First-principles data

Within rev-vdW-DF2, trigonal Ga2NP (P-3m1) is found to have an E_f of 0.25 eV atom⁻¹. rhombohedral In2PAs (R3m) was studied in PBE, where its E_f equals -0.23 eV atom⁻¹. orthorhombic CdHgSSe (Pmm2) was studied in SevenNet-0 (machine-learned potential), where its E_f equals -0.39 eV atom⁻¹. Within LDA, K2TaVS6 (P4/mmm) is found to have an E_f of -1.00 eV atom⁻¹. Within r2SCAN, trigonal SnMg4SiO8 (P3m1) is found to have an E_f of -2.68 eV atom⁻¹. Within PET-MAD-S 1.6 (machine-learned potential), trigonal Al3Ga2InAs6 (P31m) is found to have an E_f of -0.50 eV atom⁻¹. Within PBEsol, orthorhombic Ti2SnPb3O9 (Pmm2) is found to have an E_f of -2.07 eV atom⁻¹. TiW2NbCo8 (R3m) was studied in r2SCAN (remark: doubtful), where its E_f equals -0.02 eV atom⁻¹. Within revPBE, monoclinic TaTiGe2Si2 (C2) (remark: doubtful: it includes the strain energy of another functional's geometry) is found to have an E_f of -0.35 eV atom⁻¹. ScInO3 (R3c) was studied in SevenNet-l3i5 (machine-learned potential), where its E_f equals -2.52 eV atom⁻¹. orthorhombic BiIn2Br (Imm2) was studied in PBE (remark: doubtful: it includes the strain energy of another functional's geometry), where its E_f equals -0.31 eV atom⁻¹. Within r2SCAN, rhombohedral NbTaAg2O6 (R3) (remark: doubtful: it includes the strain energy of another functional's geometry) is found to have an E_f of -2.18 eV atom⁻¹. beta-LaSc3B4O12 (R32) was studied in LDA (remark: doubtful: it includes the strain energy of another functional's geometry), where its E_f equals -3.34 eV atom⁻¹. zinc-blende SiGe (F-43m) was studied in r2SCAN (remark: doubtful: it includes the strain energy of another functional's geometry), where its E_f equals 0.03 eV atom⁻¹. Within PBEsol, MnPdCo2Ni4 (Pmm2) is found to have an E_f of 0.03 eV atom⁻¹. Within LAK, Rb2TaNbO6 (Pmm2) (remark: doubtful: it includes the strain energy of another functional's geometry) is found to have an E_f of -2.82 eV atom⁻¹.